First-principles data

compound  space group  case  theory  remark  result
SnGa₆  P4/nbm  -  MACE-MPA-0 (machine-learned potential)  -  formation energy 0.0 eV/atom
ThCsS₂F(010) slab  P2₁/m  8.4 Å slab  DFT-HSE06  -  electron affinity 1.8 eV
BaP₃  P2₁/c  Ba-site Sr, 1 out of 8  DFT-r2SCAN  -  substitution energy 0.4 eV
BiAgSr(001) slab  P4/nmm  15.0 Å slab  TASK  -  ionization potential 1.8 eV
ordered SrS₀.₈Se₀.₂  C2/m  -  MACE-MPA-0 (machine-learned potential)  -  shear modulus (Hill average) 31.32 GPa; Young's modulus (Hill average) 76.58 GPa; Poisson's ratio (Hill average) 0.223; longitudinal speed of sound in a polycrystal 4.833 km/s; transverse speed of sound in a polycrystal 2.887 km/s; elastic Debye temperature 311.4 K
H₂Cd₂O₃  -  nanosheet  DFT-HSE06  -  ionization potential 4.6 eV
Hf2ZrS4Se2  C2  sheet, 1 layer  HSE06+D3  -  computed smallest direct gap 2.426 eV; hole mass (harmonic mean over directions) 0.245 m_e
Pt5NiCu6  Immm  -  DFT-HSE06  doubtful: a missing or small moment may come from starting with too little spin, or none  density of states within about 0.4 eV of the Fermi level 0.460 states/eV per atom
GaCr₃N  R3̄m  Ga-site Si, 1 out of 7  DFT-r2SCAN  -  lattice constant a 5.355 Å; lattice constant c 6.565 Å; mean distance from the doped site to its 12 nearest neighbours 2.641 Å; change in volume per atom -0.430 %
Sc8Ta  I4/mmm  (001) surface, 9.0 Å film  HSE03  doubtful: it includes the strain energy of another functional's geometry  surface energy 1.2 J/m2
Nb2Ni2GeSi  Pmc21  -  DFT-PBEsol  -  density of states within about 0.4 eV of the Fermi level 0.619 states/eV per atom
TaTi₆SiC₄  P6̄m2  neutral Ta vacancy, 48 atoms per supercell, pure elements as reference  DFT (LDA)  doubtful: it includes the strain energy of another functional's geometry  formation energy 2.6 eV
Ge₃Sb₂SeTe₅  P1  -  r²SCAN+rVV10  doubtful  density of states within about 0.4 eV of the Fermi level 0.230 states/eV per atom
tetragonal VLaO₄  I4₁/amd  O-site H, 12.5% H doping  DFT-HSE06  -  lattice constant a 7.447 Å; lattice constant c 6.600 Å; mean distance from the doped site to its nearest neighbour 1.712 Å; change in volume per atom 0.815 %
TaNbW2  Fm-3m  -  r²SCAN+SOC  -  density of states within about 0.4 eV of the Fermi level 0.759 states/eV per atom
AuPt₂  P3̄m1  -  rVV10+SOC  -  volume 17 Å³/atom